Simulation summary

We ran HSE06 on cubic calcium carbonate (CaCO3) [No. 198] and found that its theoretical direct gap E_g^dir is 6.99 eV. When trigonal Sr6N3ICl2 [No. 164] is calculated with r2SCAN, the theoretical direct gap E_g^dir is 2.24 eV. We ran HSE06 on tetragonal Rb3PdH3 [No. 123] and found that its theoretical direct gap E_g^dir is 2.30 eV. When tetragonal FrSrSb [No. 129] is calculated with r2SCANh, the theoretical direct gap E_g^dir is 1.94 eV and the calculated density is 4.85 g/cm3.